Computed values

Calculations on orthorhombic CoLuCsSe3 in Cmcm, No. 63 with r2SCAN+rVV10 yield a minimum Co–Se interatomic distance of 2.40 angstrom, a minimum Lu–Se interatomic distance of 2.79 angstrom and a minimum Cs–Se interatomic distance of 3.59 angstrom.

Calculations on triclinic OsCuLaSrO6 in P1, No. 1 with r2SCAN yield a minimum Os–O interatomic distance of 1.94 angstrom, a minimum Cu–O interatomic distance of 1.96 angstrom, a minimum La–O interatomic distance of 2.40 angstrom and a minimum Sr–O interatomic distance of 2.49 angstrom.

With r2SCAN, we obtain for rhombohedral W3TiK2O12 in R-3m, No. 166 a minimum W–O interatomic distance of 1.87 angstrom, a minimum Ti–O interatomic distance of 1.94 angstrom and a minimum K–O interatomic distance of 2.99 angstrom.

With r2SCAN+U, we obtain for triclinic Np3RhK2O12 in P1, No. 1 a minimum Np–O interatomic distance of 1.93 angstrom, a minimum Rh–O interatomic distance of 1.94 angstrom and a minimum K–O interatomic distance of 2.72 angstrom.

Calculations on Sr2Pd4In3Ge in P-4m2 with r2SCAN yield a minimum Pd–Ge interatomic distance of 2.63 angstrom, a minimum Pd–In interatomic distance of 2.63 angstrom and a minimum Sr–Pd interatomic distance of 3.45 angstrom.

Calculations on Ni4CuAl2 in P21/m with r2SCAN yield a minimum Ni–Al interatomic distance of 2.46 angstrom, a minimum Ni–Cu interatomic distance of 2.47 angstrom and a nearest-neighbour spacing d(Ni–Ni) of 2.48 angstrom.

Calculations on BaCa5Mg4 in P4/mmm with r2SCAN yield a minimum Ca–Mg interatomic distance of 3.43 angstrom and a nearest-neighbour spacing d(Ba–Ba) of 3.99 angstrom.

Calculations on tetragonal Dy4Si2O7S3 in I41/amd, No. 141 with r2SCAN yield a minimum Si–O interatomic distance of 1.62 angstrom, a minimum Dy–O interatomic distance of 2.28 angstrom and a minimum Dy–S interatomic distance of 2.76 angstrom.